Simulation summary

## AlGa3N4 [P-43m]
LDA (VWN) results
remark: doubtful: it includes the strain energy of another functional's geometry
mixing enthalpy with respect to F-43m AlN and F-43m GaN: 0.835 meV per atom

## Zn$_6$SSe$_2$Te$_3$ [P3m1]
GGA-PBEsol results
θ$_D$ from elastic constants: 248.5 K

## Ba$_2$SrSb$_2$ [P-3m1]
vdW-DF2 results
remark: without LO-TO splitting
highest Γ-point phonon frequency: 111 1/cm

## In$_4$PN$_2$Sb [Pm]
DFT-LDA results
density of states within about 0.4 eV of the Fermi energy: 0.170 states/eV per atom

## In2Ga3BP6 [Pmm2]
r2SCAN meta-GGA results
mean atomic volume: 20.4 Å3/atom

## AlB2-type YSi$_2$, +3.6% uniaxial strain along [1-100]
HSE06 hybrid DFT results
lowest ω$_{opt}$(Γ) (< 0 if imaginary): 112.5 1/cm

## AuSnSb [P3m1], at 6 GPa
vdW-DF-cx results
remark: without LO-TO splitting
highest Γ-point phonon frequency: 146 1/cm

## ZrV [P4/nmm]
vdW-DF-cx results
density of states within about 0.2 eV of the Fermi energy: 1.162 states/eV per atom
mean Fermi speed: 2.902 10⁵ m/s

## NbW$_2$Ir$_3$ [P4/mmm]
r2SCAN meta-GGA results
mean atomic volume: 15.2 Å3/atom

## BaIrRhO$_6$ [P312]
HSE06 hybrid DFT results
bulk modulus B: 97 GPa

## HfRuAl$_2$ [F-43m]
WC results
remark: doubtful: the gap is so narrow that the bands may be crossed or inverted
computed direct gap E$_g$,dir: 0.061 eV

## Pb2CdI6 [P-31m], -2.25% biaxial strain in the (0001) plane, other dimensions held
DFT-LDA results
strain energy E$_s$: 5.915 meV per atom
mean in-plane stress σ$_∥$ (positive = tensile): -1.169 GPa

## BaAuZn$_2$Ga [Imm2]
GGA-PBEsol results
density of states within about 0.2 eV of the Fermi energy: 0.544 states/eV per atom
directionally averaged bare plasma frequency: 4.461 eV
direction-averaged resistivity scaling figure of merit (ρ$_{0λ}$): 16.54 10⁻¹⁶ Ω m²

## Au$_2$Sn [Cmc2$_1$]
GGA-PBEsol results
density of states within about 0.2 eV of the Fermi energy: 0.354 states/eV per atom
directionally averaged bare plasma frequency: 5.953 eV
direction-averaged resistivity scaling figure of merit (ρ$_{0λ}$): 12.73 10⁻¹⁶ Ω m²

## Ag$_5$Sn [R32], on the lattice of Pd5Sn
GGA-PBEsol results
ρ$_{ab}$ (phonon-limited, 300 K): 5.660 uOhm cm
phonon contribution to the c-axis resistivity at 300 K: 5.623 uOhm cm
electron-phonon coupling constant λ: 0.200
electronic mean free path at T = 300 K: 25.54 nm

## AgTl$_2$AsS$_2$ [I-4m2], at 1 GPa
B1WC results
remark: doubtful: the k-mesh, or the interpolation on it, may be too coarse
computed E$_{gap}$: 0.27 eV